First-principles data

When a substitutional In impurity at the Cd site (InCd) in Cd3HgCl8 in R-3m (chemical potentials set by the host's decomposition products) is calculated with r2SCAN+rVV10 with HSE06 band edges (remark: further charges may be stable), the formation energy with Fermi level in mid gap is 0.10 eV.
We ran HSE06 hybrid DFT on the Sn-H pair (Sn_{Zn}–H_{i}) in ZnO and found that its binding energy (positive if they attract) (Sn_Zn(+1) + H_i(+1) + e⁻ → Sn_Zn–H_i(+1)) is 0.91 eV.
We ran r2SCAN meta-GGA on the (10-10) surface of MgMn3Ru3As4 in P-6m2 (ending in Mg over 2 Ru and, on the other side, ending in Mn over 2 As) and found that its mean surface energy is 1.46 J/m² and its mean tensile surface stress averaged over directions is 1.2 N/m.
We ran HSE06 hybrid DFT on the P-P pair (PSi–PSi) in zinc-blende SiGe (modeled as an ordered alloy) (remark: P_Si–P_Si can rearrange into a lower defect; shallow levels aren't counted) and found that its lowest stable charge is 1 e.
We ran r2SCAN meta-GGA on a neutral Sr vacancy in SrNiIn4 in Cmcm (Sr-rich) and found that its defect formation energy is 2.62 eV.
We ran r2SCAN meta-GGA on a CdBeGe2As4(100) slab in I-4 (outermost layer a half-occupied layer of As, subsurface As, from the bulk band edges) and found that its ionization potential is 4.92 eV.
We ran r2SCAN+U on the (010) surface of NaMnF4 in P21/c (ending in F over F and NaMn) and found that its surface energy is 0.52 J/m².
We ran r2SCAN with HSE06 band edges on the S vacancy (VS) in HgAg4Ge2S7 in Cc (site at 0.39 0.19 0.61, multiplicity 4, Wyckoff letter a) (remark: further charges may be stable) and found that its transition level above valence band (+2/0) is 0.53 eV and its transition level below conduction band (+2/0) is 1.09 eV.
We ran r2SCAN+rVV10 on a stibnite Sb2S3(201) slab in Pnma (outermost layer S, subsurface 2 Sb, from the bulk band edges) and found that its ionization potential is 5.58 eV.
We ran r2SCAN with HSE06 band edges on a Mg self-interstitial (Mg_{i}) in MgCsH3 in R-3m (remark: further charges may be stable) and found that its zero phonon line (hole capture at charge +1) is 2.65 eV, its relaxation energy (hole capture at charge +1) is 0.87 eV, its mean phonon energy (hole capture at charge +1) is 98 meV, its classical barrier to nonradiative capture (hole capture at charge +1) is 0.92 eV, its emission peak if radiative (hole capture at charge +1) is 1.78 eV and its emission width at 300 K (hole capture at charge +1) is 0.70 eV.
When an Al4NiCe(010) slab in Cmcm (outermost layer 0.5 Al (out of 2 Al), subsurface Al) is calculated with r2SCAN meta-GGA, the work function is 3.59 eV.
We ran r2SCAN+rVV10 with HSE06 band edges on Cd on Mg's site in MgCd3Se4 in P-43m (in the growth that favours it most) and found that its formation energy with Fermi level in mid gap is -0.03 eV.
We ran r2SCAN+rVV10 on a Ca3As2(10-10) slab in P-3m1 (outermost layer a half-occupied layer of Ca, subsurface CaAs) and found that its surface energy is 0.86 J/m².
When the (001) surface of Y3MoO7 in C2221 (ending in Y2O3 over 2 O, from the bulk band edges) is calculated with r2SCAN+U, the electron affinity is 2.49 eV.
We ran r2SCAN with HSE06 band edges on interstitial H (H_{i}) in Al2C3N6 in R-3c and found that its transition level above valence band (+1/-1) is 2.61 eV and its transition level below conduction band (+1/-1) is 1.56 eV.
When the C-F pair (CO–FO) in monoclinic HfO2 is calculated with PBE0, the binding energy (positive if they attract) (C_O(+3) + F_O(+1) → C_O–F_O(+4)) is -0.53 eV, the binding energy (positive if they attract) (C_O(+1) + F_O(+1) → C_O–F_O(+2)) is 0.04 eV and the binding energy (positive if they attract) (C_O(-2) + F_O(+1) → C_O–F_O(-1)) is 0.75 eV.
We ran HSE06 hybrid DFT on a substitutional S impurity at the N site (SN) in alpha-Si3N4 in P31c (on the 6c site with fractional coordinates (0.0, 0.69, 0.04)) and found that its transition level above valence band (+1/-1) is 4.42 eV, its transition level below conduction band (+1/-1) is 1.71 eV, its transition level above valence band (-1/-2) is 4.87 eV, its transition level above valence band (-2/-3) is 5.10 eV and its transition level below conduction band (-2/-3) is 1.03 eV.
When interstitial Pt (Pt_{i}) in C-type Y2O3 is calculated with HSE06 hybrid DFT (remark: further charges may be stable), the zero phonon line (electron capture at charge +3) is 4.19 eV, the relaxation energy (electron capture at charge +3) is 1.47 eV, the mean phonon energy (electron capture at charge +3) is 58 meV, the classical barrier to nonradiative capture (electron capture at charge +3) is 1.26 eV, the emission peak if radiative (electron capture at charge +3) is 2.72 eV and the emission width at 300 K (electron capture at charge +3) is 0.76 eV.
We ran r2SCAN with HSE06 band edges on a substitutional N impurity at the S site (NS) in AgLa3SiS7 in P63 (Wyckoff 6c, x = 0.12, y = 0.59, z = 0.77, in the chemical potential limit that most favors the defect) and found that its formation energy with Fermi level in mid gap is 2.29 eV.
We ran r2SCAN with HSE06 band edges on the Sr vacancy (VSr) in β-SrCN2 (remark: further charges may be stable) and found that its zero phonon line (electron capture at charge -1) is 2.55 eV, its relaxation energy (electron capture at charge -1) is 0.83 eV, its mean phonon energy (electron capture at charge -1) is 50 meV, its lower bound on the Huang Rhys factor (electron capture at charge -1) is 16.5, its classical barrier to nonradiative capture (electron capture at charge -1) is 0.90 eV and its emission peak if radiative (electron capture at charge -1) is 1.72 eV.
When a ThTe2I2(001) slab in C2/m (outermost layer Te, subsurface 2 I, from the bulk band edges) is calculated with r2SCAN+rVV10, the electron affinity is 4.59 eV.
We ran r2SCAN+U on a NiBF5(110) slab in C2/c (outermost layer F, subsurface B, F and F, from the bulk band edges) and found that its ionization potential is 9.62 eV.
When an IrInBa4O8(041) slab in Cmmm (outermost layer BaO, subsurface 2 O, from the bulk band edges) is calculated with HSE06 hybrid DFT, the ionization potential is 3.95 eV.
We ran HSE06 hybrid DFT on the (010) surface of Ge3F8 in P21/c (ending in 2 F over GeF, from the bulk band edges) and found that its electron affinity is 3.08 eV.